When a surface Hf atom (bonded to 6 O, and to F of the adsorbate; 1.1 Å below the adsorbate-free surface's top heavy atom) beside reacted BF3 (split into BF2 (on Hf and O) and F (on Hf)) on bare monoclinic HfO2(001) (coverage 0.95 per nm²) is calculated with HSE06 ΔSCF on r2SCAN+rVV10 geometries (remark: its lab check passed, but had no case like this; the surface is metastable, as it has a lower form; other products may be lower; less sure for a transition metal in a compound), the Hf 4f7/2 BE shift from the substrate signal is 0.02 eV.